| Compound | Symmetry | Case | lab value | Functional | Result |
|---|---|---|---|---|---|
| Ti<sub>5</sub>HfCN<sub>5</sub> | No. 8 | -0.5% strain applied along the [100] axis | - | PBE | calculated band gap 0.00 eV |
| cubic perovskite strontium hafnium oxide | - | - | band gap 6.1 eV (cubic perovskite) | GW (G0W0 from PBE) | calculated band gap 5.51 eV |
| CaMg<sub>5</sub>SnGeO<sub>2</sub> | No. 38 | - | - | MACE-MPA-0 (machine-learned potential) | compression modulus 67 GPa |
| Ga3AlPSb3 | Cm | - | - | AM05 | volume per atom 26.9 Å3/atom |